DFT results

a free-standing (10-10) film of 6 cation layers cut from wurtzite (P63mc) GaN, 2×1 cell, bare, doped with 1 Y for Ga per 33 Å² cell, dopants in the outermost cation layer
functional: r2SCAN on r2SCAN+rVV10 geometries
remark: the same calculation in r2SCAN+rVV10 missed its lab check
Y seg. energy vs. mid-slab position (favourable when negative): -1.213 eV per Y

substrate-free ZrO$_{2}$ film 6 cation layers thick, cut parallel to the (001) plane of the monoclinic P21/c crystal, 2×1 cell with bare faces: 1 Y substituted for Zr, 1 H_i, 54 Å² cell, dopant layer = 2nd cation layer from the surface
functional: one-shot HSE06 on r2SCAN+rVV10 orbitals and geometries
remark: the same calculation in r2SCAN+rVV10 missed its lab check
Y seg. energy vs. mid-slab position (favourable when negative): -0.736 eV per Y